1. Nb2Sr4O9 [Immm]: r2SCAN meta-GGA ΔH_f -3.12 eV per atom
2. PaMnCd2O6 [P-1]: r2SCAN+U ΔH_f -2.37 eV per atom
3. La4SiO2 [Cmcm]: r2SCAN meta-GGA ΔH_f -1.95 eV per atom
4. C12H12AgN3O5 [P-1]: r2SCAN+rVV10 ΔH_f -0.17 eV per atom
5. IrBaSb2 [R-3m]: r2SCAN+rVV10 ΔH_f -0.70 eV per atom
6. Cr3WV4 [Pmmm]: r2SCAN meta-GGA ΔH_f 0.03 eV per atom
7. InPt4La2Ge3 [P-4m2]: r2SCAN meta-GGA ΔH_f -0.99 eV per atom
8. C21H16Cl2O [P-1]: r2SCAN+rVV10 ΔH_f -0.06 eV per atom
9. Pd3MnLa2As4 [P-4m2]: r2SCAN meta-GGA ΔH_f -0.98 eV per atom
10. Zn4Ni5Ti [P4/mmm]: r2SCAN meta-GGA ΔH_f -0.28 eV per atom
11. ZnLa2Ca [P4/mmm]: r2SCAN meta-GGA ΔH_f -0.14 eV per atom
12. Ga2ZnPd4Fe [P4/mmm]: r2SCAN meta-GGA ΔH_f -0.48 eV per atom
13. Mo2Sc4Ge3C3 [C2/c]: r2SCAN meta-GGA ΔH_f -0.68 eV per atom
14. PuFr2Br6 [Fm-3m]: r2SCAN+U ΔH_f -1.87 eV per atom
15. C22H30CuN4O14S2 [P-1]: r2SCAN+rVV10 ΔH_f -0.47 eV per atom
16. ordered Ba0.8Sr0.2Zn [P4/mmm]: r2SCAN meta-GGA ΔH_f -0.16 eV per atom
17. Zn2Sr2AsP2 [C2/m]: r2SCAN meta-GGA ΔH_f -0.95 eV per atom
18. Zr2Fe2Ca3SiO12 [I41/acd]: r2SCAN+U ΔH_f -3.13 eV per atom
19. C6H10N3O6PZn [P-1]: r2SCAN+rVV10 ΔH_f -0.77 eV per atom
20. Dy2Cs2Se3S [P3m1]: r2SCAN+rVV10 ΔH_f -2.08 eV per atom
21. FeRbAs2O7 [P-1]: r2SCAN+U ΔH_f -1.68 eV per atom
22. RhCuAg2O4 [P2/m]: r2SCAN meta-GGA ΔH_f -0.64 eV per atom
23. In2BiSe4I [Pnma]: r2SCAN+rVV10 ΔH_f -0.61 eV per atom
24. K2PaSbO6 [P4/mmm]: r2SCAN meta-GGA ΔH_f -2.56 eV per atom